Calculated properties

| compound | symmetry | theory | threshold energy for direct absorption of 1 per micrometer [eV] | calculated absorption onset relative to the band gap [eV] | threshold energy for direct absorption of 10 per micrometer [eV] | α_direct at λ = 589 nm [per μm] | maximum theoretical PV efficiency for a 0.5-micrometer-thick absorber (direct absorption only) [%] |
|---|---|---|---|---|---|---|---|
| triclinic MnMgF5 | P-1 | r2SCAN+U shifted to the HSE06 gap | 4.05 | 0.36 | 6.62 | 0.00 | 0.0 |